Simulation summary

[DFT-LDA] NiAlP (F-43m, cubic): elastic tensor component C44 = 79.14 GPa, polycrystalline Poisson's ratio ν (Hill average) = 0.348, isotropic aggregate V_P = 6.781 km s⁻¹, shear sound speed (polycrystalline) = 3.277 km s⁻¹, Debye temperature (elastic) = 465.9 K
[MACE-MPA-0 (machine-learned potential)] PbSc2HfO6 (R3, rhombohedral): elastic tensor component C44 = 52.03 GPa, polycrystalline Poisson's ratio ν (Hill average) = 0.320, isotropic aggregate V_P = 5.550 km s⁻¹, shear sound speed (polycrystalline) = 2.854 km s⁻¹, Debye temperature (elastic) = 400.5 K
[PET-OMat-S (machine-learned potential)] LaMnAsO6 (P312): elastic tensor component C44 = 49.63 GPa, polycrystalline Poisson's ratio ν (Hill average) = 0.331, isotropic aggregate V_P = 6.400 km s⁻¹, shear sound speed (polycrystalline) = 3.216 km s⁻¹, Debye temperature (elastic) = 460.9 K
[PET-OMAD-S+D3(BJ) (machine-learned potential)] InAl4P3As2 (R3m): elastic tensor component C44 = 31.20 GPa, polycrystalline Poisson's ratio ν (Hill average) = 0.299, Vickers hardness H_V from an empirical formula = 5.451 GPa, isotropic aggregate V_P = 5.953 km s⁻¹, shear sound speed (polycrystalline) = 3.188 km s⁻¹, Debye temperature (elastic) = 379.7 K
[PET-OMat-S (machine-learned potential)] SrSnWO6 (P312, trigonal): elastic tensor component C44 = 31.05 GPa, polycrystalline Poisson's ratio ν (Hill average) = 0.306, isotropic aggregate V_P = 4.843 km s⁻¹, shear sound speed (polycrystalline) = 2.562 km s⁻¹, Debye temperature (elastic) = 344.6 K
[PET-MAD-S 1.6 (machine-learned potential)] MgLaAgAu (R3m, rhombohedral): elastic tensor component C44 = 24.82 GPa, polycrystalline Poisson's ratio ν (Hill average) = 0.346, isotropic aggregate V_P = 3.453 km s⁻¹, shear sound speed (polycrystalline) = 1.673 km s⁻¹, Debye temperature (elastic) = 195.5 K
[PET-OMAD-S (machine-learned potential)] Ga2Al4P3As3 (P3m1, trigonal): elastic tensor component C44 = 31.60 GPa, polycrystalline Poisson's ratio ν (Hill average) = 0.273, Vickers hardness H_V from an empirical formula = 5.812 GPa, isotropic aggregate V_P = 5.834 km s⁻¹, shear sound speed (polycrystalline) = 3.258 km s⁻¹, Debye temperature (elastic) = 388.0 K
[PET-OMAD-S (machine-learned potential)] Ti3C2N (I4/mmm, tetragonal): elastic tensor component C44 = 140.3 GPa, polycrystalline Poisson's ratio ν (Hill average) = 0.237, isotropic aggregate V_P = 9.644 km s⁻¹, shear sound speed (polycrystalline) = 5.659 km s⁻¹, Debye temperature (elastic) = 876.7 K
[MACE-MPA-0 (machine-learned potential)] Hf2GaC (P63/mmc, hexagonal): elastic tensor component C44 = 89.01 GPa, polycrystalline Poisson's ratio ν (Hill average) = 0.236, isotropic aggregate V_P = 4.604 km s⁻¹, shear sound speed (polycrystalline) = 2.707 km s⁻¹, Debye temperature (elastic) = 351.4 K
[PET-OMat-S (machine-learned potential)] SrCa2Ga (P4/mmm, tetragonal): elastic tensor component C44 = 14.80 GPa, polycrystalline Poisson's ratio ν (Hill average) = 0.245, isotropic aggregate V_P = 3.798 km s⁻¹, shear sound speed (polycrystalline) = 2.208 km s⁻¹, Debye temperature (elastic) = 221.2 K
[PET-OMAD-S (machine-learned potential)] Zr3Rh2In3 (P-62m): elastic tensor component C44 = 72.74 GPa, polycrystalline Poisson's ratio ν (Hill average) = 0.292, isotropic aggregate V_P = 4.765 km s⁻¹, shear sound speed (polycrystalline) = 2.584 km s⁻¹, Debye temperature (elastic) = 319.0 K
[SevenNet-l3i5 (machine-learned potential)] NaGaSi (P63/mmc, hexagonal): elastic tensor component C44 = 5.36 GPa, polycrystalline Poisson's ratio ν (Hill average) = 0.327, isotropic aggregate V_P = 4.541 km s⁻¹, shear sound speed (polycrystalline) = 2.305 km s⁻¹, Debye temperature (elastic) = 270.2 K
[DFT (PBEsol)] RuPdZn2 (Fm-3m, cubic): elastic tensor component C44 = 110.9 GPa, direction-averaged Drude plasma frequency = 6.030 eV, ⟨ρλ⟩ (orientational average) = 7.434 10⁻¹⁶ Ω m², polycrystalline Poisson's ratio ν (Hill average) = 0.321, isotropic aggregate V_P = 5.286 km s⁻¹, shear sound speed (polycrystalline) = 2.714 km s⁻¹
[MACE-MPA-0 (machine-learned potential)] PbMgSnS3 (P3m1, trigonal): elastic tensor component C44 = 36.75 GPa, polycrystalline Poisson's ratio ν (Hill average) = 0.306, isotropic aggregate V_P = 4.105 km s⁻¹, shear sound speed (polycrystalline) = 2.170 km s⁻¹, Debye temperature (elastic) = 252.7 K
[PET-OMat-S (machine-learned potential)] NbSi5C6 (P3m1, trigonal): elastic tensor component C44 = 69.13 GPa, polycrystalline Poisson's ratio ν (Hill average) = 0.255, isotropic aggregate V_P = 9.672 km s⁻¹, shear sound speed (polycrystalline) = 5.544 km s⁻¹, Debye temperature (elastic) = 821.3 K
[PET-OMAD-S+D3(BJ) (machine-learned potential)] KNa2InCl6 (R-3, rhombohedral): elastic tensor component C44 = 13.74 GPa, polycrystalline Poisson's ratio ν (Hill average) = 0.298, isotropic aggregate V_P = 3.805 km s⁻¹, shear sound speed (polycrystalline) = 2.041 km s⁻¹, Debye temperature (elastic) = 227.7 K